Computed values

* As1 Hg1 Pd5 (P4/mmm), neutral Hg on the Pd site (11-fold site), 28-atom host supercell: HSE06 electronic DOS in a window of about ±0.4 eV centered on the Fermi energy 0.212 states/eV per atom
* Ca5 Mg4 Y1 (P4/mmm): PBEsol electronic DOS in a window of about ±0.4 eV centered on the Fermi energy 1.090 states/eV per atom